First-principles data

Compound	System	Functional	Remark	Reaction energy E_rxn, non-interacting separate adsorbates [eV]
the reaction BH2Cl* → BH2* + Cl* on Rh(100)	-	r2SCAN+rVV10//rev-vdW-DF2	not checked against measurements	-1.51
the reaction C6H6* → cyclo[CCHCHCHCHCH]* + H* on Ir(100)	-	RPBE//rev-vdW-DF2	not checked against measurements	0.72
NH3(a) → NH2(a) + H(a) on the Ru(0001) surface with a preadsorbed fluorine density of 11.8 atoms/nm²	surface cell area 1.02 nm²	rev-vdW-DF2	not checked against measurements	1.66
dissociation of adsorbed HCl into adsorbed Cl and H on Al/Ru-terminated RuAl(110)	-	RPBE//rev-vdW-DF2	not checked against measurements	-1.47